Computed values

IrPt in R-3m by r2SCAN meta-GGA -> net magnetic moment μ 0.0 μB/atom